DFT results

r²SCAN+rVV10 gives Cu2Au2O3 [I41/amd, No. 141] a net magnetic moment μ of 0.00 μ_B/atom.